Simulation summary

Q: What does PBEsol give for monoclinic AgCdSr2 (space group P2_1/m, no. 11) (remark: without LO-TO splitting)?
A: The ω_max(Γ) is 123 1/cm.

Task: estimate the SevenNet-0 (machine-learned potential) result for orthorhombic As2CrGa2 (space group Ibam, no. 72).
Answer: bulk modulus K 84 GPa

Task: estimate the r²SCAN result for rhombohedral LiNaO6SnTe (space group R3, no. 146).
Answer: formation energy from the elements -1.75 eV atom⁻¹

Task: estimate the PBEsol result for rhombohedral Co2CrGaO6 (space group R3, no. 146) (+0.8% biaxial strain in the (0001) plane).
Answer: cell volume per atom 9.0 Å^3/atom

Q: What does PBEsol give for orthorhombic Al7Co2Cu2Ni3 (space group Amm2, no. 38)?
A: The cell volume per atom is 11.9 Å^3/atom.

Task: estimate the r²SCAN result for tetragonal Cu2HgS4Sn (space group I-42m, no. 121) (at 2 GPa).
Answer: cell volume per atom 20.8 Å^3/atom

Task: estimate the HSE06 result for Mo3Hg (space group Pm-3n).
Answer: density of electronic states g(E) within roughly 0.2 eV on either side of the Fermi level 0.426 states/eV per atom

Q: What does PET-OMat-S (machine-learned potential) give for RbRh3O6 (space group C2/m)?
A: The polycrystalline shear modulus in the Voigt-Reuss-Hill approximation is 27.41 GPa, the Young's modulus E in the Hill approximation is 69.88 GPa, the polycrystalline Poisson's ratio ν (Hill average) is 0.275, the vL (polycrystal) is 4.234 km s⁻¹, the transverse elastic wave velocity in the polycrystal is 2.360 km s⁻¹ and the Debye temperature derived from elastic moduli is 307.1 K.

Task: estimate the r²SCAN result for monoclinic As2CsS7V (space group C2, no. 5).
Answer: magnetization M 0.18 μ_B/atom

Task: estimate the PBEsol result for orthorhombic PtRh5 (space group Cmmm, no. 65) (remark: without LO-TO splitting).
Answer: ω_max(Γ) 236 1/cm

Q: What does LDA (VWN) give for tetragonal CuGdMg2 (space group I4/mmm, no. 139) (on the lattice of Mg2GdAg)?
A: The magnetization M is 0.00 μ_B/atom.

Task: estimate the HSE06 result for monoclinic O11P2SrTa2 (space group Cm, no. 8).
Answer: ρ 5.116 g/cm^3, average nearest-neighbor distance ⟨dNN⟩ 1.696 angstrom, a-axis lattice constant 8.961 angstrom, b 5.261 angstrom, c-axis lattice parameter 9.895 angstrom and conventional unit cell angle β 106.9 °

Task: estimate the r²SCAN result for tetragonal AsLa2N (space group P4/mmm, no. 123) (+1.2% uniaxial strain along [110]).
Answer: mean transverse normal strain -0.209 %

Task: estimate the MACE-MPA-0+D3(BJ) (machine-learned potential) result for GdSbO4 (space group I41/a) (remark: doubtful: the cell is unstable against strain in DFT).
Answer: stiffness matrix element C11 235.2 GPa, stiffness matrix element C12 130.6 GPa, stiffness matrix element C13 77.79 GPa, stiffness matrix element C33 201.9 GPa and stiffness matrix element C44 28.82 GPa

Task: estimate the r2SCAN+D3(BJ) result for Na2H16SO12 (space group P-1) (+2.25% biaxial strain in the (001) plane, other dimensions held) (remark: doubtful: the cell isn't fully relaxed).
Answer: total energy per atom referenced to zero strain 1.728 meV/atom and average of the two in-plane principal stresses (tension taken as positive) 1.426 GPa

Task: estimate the r²SCAN result for monoclinic MnNiPd (space group C2/m, no. 12).
Answer: minimum first-shell coordination distance d_min of Mn 2.492 angstrom and largest Mn–ligand distance in the first coordination shell 2.824 angstrom